Compound  Symmetry  Functional  Theoretical minimum vertical band gap [eV]
SrI2  Fm-3m  HSE06@PBE  4.056